First-principles data

| Crystal | Space group | System | Functional | Remark | γ_surf [J m-2] |
|---|---|---|---|---|---|
| Al4Mo | I4/m | (101) surface, 12.4 Å thick | r²SCAN+SOC | doubtful: it includes the strain energy of another functional's geometry | 1.7 |
| Cd3S2Te3Zn2 | R3m | (11-20) surface, 4.3 Å thick | r2SCAN | - | 0.2 |